DFT results

Task: estimate the r2SCAN+rVV10 result for the strontium copper gold antimonide Sr<sub>2</sub>CuAuSb<sub>2</sub> [P-6m2].
Answer: bulk modulus divided by modulus of rigidity 1.59, compressional wave velocity 3.84 km/s, transverse sound velocity 2.25 km/s, average sound velocity 2.49 km/s, Debye characteristic temperature 248 K and minimum lattice thermal conductivity κ<sub>min</sub> 0.52 W/(m·K)

Task: estimate the r2SCAN+rVV10 result for Ga<sub>2</sub>SeS [P-3m1].
Answer: bulk modulus divided by modulus of rigidity 1.61, compressional wave velocity 3.73 km/s, transverse sound velocity 2.17 km/s, average sound velocity 2.41 km/s, Debye characteristic temperature 252 K and minimum lattice thermal conductivity κ<sub>min</sub> 0.55 W/(m·K)

Q: What does r2SCAN+U give for the lithium cobalt oxide LiCo<sub>2</sub>O<sub>4</sub> [C2/c]?
A: The bulk modulus divided by modulus of rigidity is 2.00, the compressional wave velocity is 7.38 km/s, the transverse sound velocity is 4.05 km/s, the average sound velocity is 4.51 km/s, the Debye characteristic temperature is 645 K and the minimum lattice thermal conductivity κ<sub>min</sub> is 2.0 W/(m·K).

Task: estimate the DFT-r2SCAN result for Ca11Fe2N10 [Cm].
Answer: bulk modulus divided by modulus of rigidity 1.92, compressional wave velocity 5.88 km/s, transverse sound velocity 3.26 km/s, average sound velocity 3.63 km/s, Debye characteristic temperature 417 K and minimum lattice thermal conductivity κ<sub>min</sub> 1.0 W/(m·K)

Task: estimate the DFT-r2SCAN result for the gallium rhodium fluoride GaRhF<sub>6</sub> [R-3].
Answer: bulk modulus divided by modulus of rigidity 1.25, compressional wave velocity 4.66 km/s, transverse sound velocity 2.90 km/s, average sound velocity 3.20 km/s, Debye characteristic temperature 420 K and minimum lattice thermal conductivity κ<sub>min</sub> 1.1 W/(m·K)

Task: estimate the DFT-r2SCAN result for the sodium erbium oxide NaErO<sub>2</sub> [R-3m].
Answer: bulk modulus divided by modulus of rigidity 1.53, compressional wave velocity 5.12 km/s, transverse sound velocity 3.02 km/s, average sound velocity 3.35 km/s, Debye characteristic temperature 420 K and minimum lattice thermal conductivity κ<sub>min</sub> 1.1 W/(m·K)

Task: estimate the DFT-r2SCAN result for intermetallic MnPd<sub>3</sub>Cu<sub>2</sub> [P-3m1] (remark: metallic, and in good metals electrons carry most of the heat).
Answer: bulk modulus divided by modulus of rigidity 3.17, compressional wave velocity 4.77 km/s, transverse sound velocity 2.25 km/s, average sound velocity 2.53 km/s, Debye characteristic temperature 315 K and minimum lattice thermal conductivity κ<sub>min</sub> 0.90 W/(m·K)

Q: What does DFT-r2SCAN give for the chromium manganese copper nitride CrMn<sub>2</sub>CuN [P-4m2] (remark: metallic, and in good metals electrons carry most of the heat)?
A: The bulk modulus divided by modulus of rigidity is 1.57, the compressional wave velocity is 6.04 km/s, the transverse sound velocity is 3.55 km/s, the average sound velocity is 3.93 km/s, the Debye characteristic temperature is 510 K and the minimum lattice thermal conductivity κ<sub>min</sub> is 1.4 W/(m·K).

Q: What does DFT-r2SCAN give for the copper iron chromium selenide CuFeCr<sub>4</sub>Se<sub>8</sub> [F-43m]?
A: The bulk modulus divided by modulus of rigidity is 2.20, the compressional wave velocity is 4.74 km/s, the transverse sound velocity is 2.52 km/s, the average sound velocity is 2.82 km/s, the Debye characteristic temperature is 307 K and the minimum lattice thermal conductivity κ<sub>min</sub> is 0.73 W/(m·K).

Q: What does r2SCAN+rVV10 give for the strontium phosphide Sr<sub>3</sub>P [R-3m] (remark: metallic, and in good metals electrons carry most of the heat)?
A: The bulk modulus divided by modulus of rigidity is 2.77, the compressional wave velocity is 3.05 km/s, the transverse sound velocity is 1.50 km/s, the average sound velocity is 1.69 km/s, the Debye characteristic temperature is 141 K and the minimum lattice thermal conductivity κ<sub>min</sub> is 0.26 W/(m·K).

Task: estimate the r2SCAN+rVV10 result for TaBr<sub>2</sub>F<sub>2</sub> [Immm].
Answer: bulk modulus divided by modulus of rigidity 1.64, compressional wave velocity 2.52 km/s, transverse sound velocity 1.46 km/s, average sound velocity 1.62 km/s, Debye characteristic temperature 175 K and minimum lattice thermal conductivity κ<sub>min</sub> 0.40 W/(m·K)

Task: estimate the DFT-r2SCAN result for intermetallic YMg<sub>2</sub>Pt<sub>2</sub> [I4/mmm] (remark: metallic, and in good metals electrons carry most of the heat).
Answer: bulk modulus divided by modulus of rigidity 4.50, compressional wave velocity 3.82 km/s, transverse sound velocity 1.58 km/s, average sound velocity 1.79 km/s, Debye characteristic temperature 197 K and minimum lattice thermal conductivity κ<sub>min</sub> 0.53 W/(m·K)

Q: What does r2SCAN+rVV10 give for ThSe<sub>2</sub>Cl<sub>2</sub> [C2/m]?
A: The bulk modulus divided by modulus of rigidity is 2.01, the compressional wave velocity is 2.59 km/s, the transverse sound velocity is 1.42 km/s, the average sound velocity is 1.58 km/s, the Debye characteristic temperature is 152 K and the minimum lattice thermal conductivity κ<sub>min</sub> is 0.32 W/(m·K).

Task: estimate the DFT-r2SCAN result for Ge<sub>5</sub>Si<sub>11</sub> [P1].
Answer: bulk modulus divided by modulus of rigidity 1.36, compressional wave velocity 7.26 km/s, transverse sound velocity 4.42 km/s, average sound velocity 4.89 km/s, Debye characteristic temperature 528 K and minimum lattice thermal conductivity κ<sub>min</sub> 1.2 W/(m·K)

Q: What does DFT-r2SCAN give for the yttrium niobium germanide Y<sub>2</sub>Nb<sub>3</sub>Ge<sub>4</sub> [Pnma] (remark: metallic, and in good metals electrons carry most of the heat)?
A: The bulk modulus divided by modulus of rigidity is 1.49, the compressional wave velocity is 5.91 km/s, the transverse sound velocity is 3.52 km/s, the average sound velocity is 3.90 km/s, the Debye characteristic temperature is 436 K and the minimum lattice thermal conductivity κ<sub>min</sub> is 1.0 W/(m·K).

Task: estimate the DFT-r2SCAN result for the calcium manganese nitride Ca<sub>3</sub>Mn<sub>2</sub>N<sub>4</sub> [C2/m].
Answer: bulk modulus divided by modulus of rigidity 1.63, compressional wave velocity 6.82 km/s, transverse sound velocity 3.96 km/s, average sound velocity 4.40 km/s, Debye characteristic temperature 541 K and minimum lattice thermal conductivity κ<sub>min</sub> 1.4 W/(m·K)